Simulation summary

| formula | space group | case | method | remark | result |
|---|---|---|---|---|---|
| α-Al2O3 | R-3c | Cl on O's site next to a vacancy of O, in its lowest form at each charge | DD-r2SCAN | not checked against measurements | relaxation volume for q = +1, E$_{F}$ at the VBM 10.2 Å³; relaxation volume (charge state +1, electron reservoir at the CBM) 18.2 Å³; dΔE_f/dε for (001) in-plane biaxial strain (positive in tension), q = +1, ε$_{F}$ = 0 at the VBM -195 meV/%; strain sensitivity of the defect formation energy under [100] uniaxial tensile stress, signed minimum over orientations (q = +1, Fermi level at VBM) -89 meV/%; max ∂E$_{form}$/∂ε for [100] uniaxial stress, tension positive, maximum taken over orientations, charge state q = +1, ε$_{F}$ = VBM -34 meV/% |
| B2 RuAl | Pm-3m | Y on Ru's site | r²SCAN | not checked against measurements | relaxation volume 14.5 Å³; biaxial strain coefficient of the formation energy, (001) plane, tensile strain positive -215 meV/%; slope of defect formation energy vs. axial tensile strain, uniaxial stress in the [100] direction -74 meV/% |
| zinc-blende Si$_{0.5}$Ge$_{0.5}$ | - | Sb substituting for Si, atomically ordered alloy, global-minimum geometry for each charge state q | HSE06 | not checked against measurements | relaxation volume for q = +1, E$_{F}$ at the VBM 13.5 Å³; relaxation volume (charge state +1, electron reservoir at the CBM) 10.7 Å³; dΔE_f/dε for (001) in-plane biaxial strain (positive in tension), q = +1, ε$_{F}$ = 0 at the VBM -93 meV/%; linear coefficient of E$_{f}$(ε) for uniaxial stress in the [110] direction, ε > 0 in tension, charge state +1, ε$_{F}$ at the VBM -45 meV/% |
| 3C-SiC | F-43m | interstitial La, in the lowest form on its migration path | PBEsol | not checked against measurements | relaxation volume for q = +3, E$_{F}$ at the VBM 24.6 Å³; relaxation volume (charge state +3, electron reservoir at the CBM) 22.7 Å³ |
| C54 titanium disilicide | - | Si vacancy next to B substituting for Si, lowest-energy state along the hop path | r²SCAN | a rival form or path lies close; not checked against measurements | relaxation volume -4.9 Å³ |
| alpha-quartz SiO2 | P3221 | C on Si's site next to interstitial O, in its lowest form at each charge | HSE06 | not checked against measurements | relaxation volume in charge state 0 -9.7 Å³; slope of the defect formation energy versus biaxial strain in the (001) plane (tensile positive) for charge state 0 53 meV/%; minimum ∂E$_{form}$/∂ε over orientations, uniaxial tension along [100] with lateral relaxation, charge state 0 -13 meV/%; strain derivative of the defect formation energy for uniaxial stress along [100] (tensile strain positive), charge state 0, maximum over defect orientations 63 meV/% |
| rock-salt magnesium monoxide | - | Pd substituting for Mg, ground-state configuration in each charge state | HSE06 | not checked against measurements | relaxation volume for q = -1, E$_{F}$ at the VBM 10.5 Å³; relaxation volume (charge state -1, electron reservoir at the CBM) 0.1 Å³ |
| B1 titanium(IV) carbide | - | He in an interstitial position, lowest-energy state along the hop path | RPBE | not checked against measurements | relaxation volume 6.8 Å³ |
| cubic Si (elemental silicon) | Fd$\bar{3}$m, no. 227 | Zr substituting for Si at an extrinsic stacking fault (ESF) on (111), in the q = 0 charge state | r2SCAN (VASP) | - | V$_{rel}$ (far from the fault) 6.6 Å³ |
| wurtzite AlN | P63mc | Zr on Al's site next to interstitial H, in its lowest form at each charge | HSE06 | not checked against measurements | relaxation volume for q = -1, E$_{F}$ at the VBM 13.1 Å³; relaxation volume (charge state -1, electron reservoir at the CBM) 6.1 Å³; dΔE_f/dε for (001) in-plane biaxial strain (positive in tension), q = -1, ε$_{F}$ = 0 at the VBM -423 meV/%; strain sensitivity of the defect formation energy under [100] uniaxial tensile stress, signed minimum over orientations (q = -1, Fermi level at VBM) -156 meV/%; max ∂E$_{form}$/∂ε for [100] uniaxial stress, tension positive, maximum taken over orientations, charge state q = -1, ε$_{F}$ = VBM -137 meV/% |
| HfO2 | Pca21 | interstitial Be, in the lowest form on its migration path | HSE06 | not checked against measurements | relaxation volume for q = +2, E$_{F}$ at the VBM 4.8 Å³; relaxation volume (charge state +2, electron reservoir at the CBM) 7.6 Å³ |
| cubic Al$_{3}$Sc (scandium trialuminide) | Pm$\bar{3}$m, no. 221 | substitutional Mo on the Sc sublattice at an anti-phase boundary on (111), rigid-body shift (1/2)[1$\bar{1}$0] | r2SCAN (VASP) | - | V$_{rel}$ (far from the fault) -10.7 Å³ |
| monoclinic ordered Hf$_{0.5}$Zr$_{0.5}$O$_{2}$ | Pc, no. 7 | F in an interstitial position, ordered alloy, at the energy minimum of the migration path | HSE06 | a rival form or path lies close; not checked against measurements | relaxation volume for q = -1, E$_{F}$ at the VBM 5.8 Å³; relaxation volume (charge state -1, electron reservoir at the CBM) 4.1 Å³ |
| wurtzite gallium mononitride | - | Au in an interstitial position, lowest-energy state along the hop path | r²SCAN | not checked against measurements | relaxation volume for q = +1, E$_{F}$ at the VBM 23.7 Å³; relaxation volume (charge state +1, electron reservoir at the CBM) 29.4 Å³ |
| Nb | Im-3m | Ru on Nb's site | RPBE | the same calculation in PBEsol missed its lab check | relaxation volume -5.6 Å³; biaxial strain coefficient of the formation energy, (110) plane, tensile strain positive 30 meV/%; slope of defect formation energy vs. axial tensile strain, uniaxial stress in the [100] direction 17 meV/% |
| alpha-moly disilicide | I4/mmm, no. 139 | vanadium substituting for Mo | r²SCAN | not checked against measurements | relaxation volume -2.7 Å³; biaxial strain coefficient of the formation energy, (001) plane, tensile strain positive 93 meV/%; slope of defect formation energy vs. axial tensile strain, uniaxial stress in the [100] direction 35 meV/% |